Task: estimate the GGA-PBEsol result for Zn substituting for Ga in A15 Nb3Ga in Pm-3n (1 in 8).
Answer: energy of substitution 0.9 eV

Task: estimate the r²SCAN result for the Sn_In defect in indium(III) fluoride (InF3) in R-3c (sublattice concentration 1/8).
Answer: energy of substitution 1.8 eV

Task: estimate the SevenNet-l3i5 (machine-learned potential) result for the Bi_Sn defect in Ge3Sn3N8 in R-3m (sublattice concentration 1/6).
Answer: energy of substitution 2.7 eV

Q: What does PET-OMAD-S (machine-learned potential) give for B substituting for C in Ti2HfCN2 in I4/mmm (1 in 5)?
A: The energy of substitution is 1.3 eV.

Q: What does GGA-PBE give for the W_Ta defect in Li2TaNbS6 in Pmc2_1 (sublattice concentration 1/4)?
A: The energy of substitution is 1.8 eV.

Task: estimate the SevenNet-0 (machine-learned potential) result for the Ca_Li defect (next to 4 Bi and 4 Li) in cubic trilithium bismuthide (sublattice concentration 1/24).
Answer: energy of substitution 0.1 eV

Q: What does rev-vdW-DF2 give for the Se_Te defect in MoReS3Te in P3m1 (sublattice concentration 1/4) (remark: doubtful: it includes the strain energy of another functional's geometry)?
A: The energy of substitution is -0.9 eV.

Q: What does GGA-PBEsol give for the Ru_Co defect in RhCo in P-6m2 (sublattice concentration 1/18)?
A: The energy of substitution is 0.0 eV.

Q: What does r²SCAN give for the In_Al defect in CuPt-ordered GaAlAs2 (sublattice concentration 1/7) (remark: doubtful: it includes the strain energy of another functional's geometry)?
A: The energy of substitution is 0.6 eV.

Task: estimate the MACE-MPA-0 (machine-learned potential) result for the Cl_O defect (6-fold site) in barium titanium oxide (BaTiO3) in Cmm2 (doped at 1 in 18, biaxially strained by +2.4% in the (110) plane).
Answer: energy of substitution 2.4 eV

Task: estimate the PET-OMat-S (machine-learned potential) result for the Ga_Co defect (6-fold site) in cobalt pentlandite (Co9S8) (sublattice concentration 1/18).
Answer: energy of substitution 0.7 eV

Task: estimate the GGA-PBE result for the Rh_Ni defect in MgCu2-type YNi2 (sublattice concentration 1/16).
Answer: energy of substitution -0.6 eV

Q: What does PET-OMat-S (machine-learned potential) give for the Sb_S defect (next to 1 Be and 3 Zn) in Mg2BeZn2S5 in R3m (sublattice concentration 1/20)?
A: The energy of substitution is 3.4 eV.

Q: What does GGA-PBEsol give for the Al_Si defect in zinc blende SiGe (sublattice concentration 1/16)?
A: The energy of substitution is 0.4 eV.

Task: estimate the r²SCAN result for the Ti_Nb defect in Zr2TaNbN4 in Pmm2 (sublattice concentration 1/4).
Answer: energy of substitution -0.9 eV

Task: estimate the SevenNet-l3i5 (machine-learned potential) result for Bi substituting for Zr in ZrO2 in P42/nmc (1 in 8).
Answer: energy of substitution 7.3 eV

Task: estimate the SCAN result for the Bi_Cd defect in pyrochlore cadmium pyrotantalate (sublattice concentration 1/8) (remark: doubtful: it includes the strain energy of another functional's geometry).
Answer: energy of substitution 1.5 eV

Q: What does GGA-PBE give for the In_Sn defect in SnSi5 in I-4m2 (sublattice concentration 1/5) (remark: doubtful: it includes the strain energy of another functional's geometry)?
A: The energy of substitution is 0.7 eV.

Task: estimate the DFT-LDA result for the As_Sn defect (next to 4 Hf, 4 Ni and 2 Ti) in HfTiNi2Sn2 in Pmn2_1 (sublattice concentration 1/8) (remark: doubtful: it includes the strain energy of another functional's geometry).
Answer: energy of substitution -0.3 eV

Task: estimate the PBE+D3(BJ) result for a substitutional vanadium impurity at the molybdenum site in WMoSe4 in P-6m2 (doped at 1 in 4, biaxially strained by +2.4% in the (0001) plane).
Answer: energy of substitution 0.0 eV

Q: What does GGA-PBEsol give for P substituting for Se in a sheet of Al2TeSe (1 in 9)?
A: The energy of substitution is 1.7 eV.

Q: What does PET-OMat-S (machine-learned potential) give for the Sb_Ge defect (site 1 of 5) in Si6CGe5 in P3m1 (sublattice concentration 1/15)?
A: The energy of substitution is 0.9 eV.

Q: What does r²SCAN give for In substituting for Al (next to 12 Al) in CuAl3 in P4/mmm (1 in 24)?
A: The energy of substitution is 0.8 eV.

Q: What does AM05 give for the Pb_In defect in GaInN2 in P3m1 (sublattice concentration 1/9) (remark: doubtful: it includes the strain energy of another functional's geometry)?
A: The energy of substitution is 2.2 eV.